{"formula": "α-quartz silica", "case": "tin replacing silicon neighboring sulfur replacing oxygen, charge -1, spin 1/2, about C1 symmetry, nucleus: S with 1 Si at 2.04 Å and 1 Sn at 2.49 Å, part of the defect, 2.49 Å from the atom with the most spin", "xc": "HSE", "remark": "the isotropic part lacks core polarization", "smallest-magnitude principal value of the ³³S hyperfine tensor [MHz]": 9.05, "³³S A-tensor eigenvalue with the middle absolute value [MHz]": 9.21, "largest-magnitude principal component of A(³³S) [MHz]": 103}
{"formula": "zinc-blende indium phosphide", "sg": "F-43m", "case": "vacancy on the indium sublattice neighboring sulfur replacing phosphorus, charge 0, spin 1, about Cs symmetry, nucleus: S with 3 In at 2.54 to 2.55 Å, part of the defect, 4.33 Å from the atom with the most spin", "xc": "HSE", "remark": "the ground state is unsure; the isotropic part lacks core polarization", "smallest-magnitude principal value of the ³³S hyperfine tensor [MHz]": 0.23, "³³S A-tensor eigenvalue with the middle absolute value [MHz]": 0.47, "largest-magnitude principal component of A(³³S) [MHz]": 1.25}